Calculations on Ru(CO)<sub>3</sub> on CsCl-type RuSi(110) terminated by both Ru and Si with rev-vdW-DF2 yield a shortest Ru-Si distance (adsorbate Ru, surface Si) of 2.29 Å, a shortest Ru(adsorbate)–Ru(surface) bond length of 2.83 Å, a shortest C-Ru distance (adsorbate C, surface Ru) of 2.14 Å, a maximum Ru–C bond distance in the adsorbate of 2.04 Å and a maximum C–O bond distance in the adsorbate of 1.17 Å.